Calculated properties

crystal  case  theory  density (ρ) [g cm⁻³]  effective polar optical phonon frequency [cm^-1]
strontium-doped ZrO2 in the polar Pca2_1 phase, Sr on 3.12% of cation sites with compensating V_O on 1.56% of O sites  zero pressure, one Zr31SrO63 SQS  r2SCAN+rVV10  5.961  300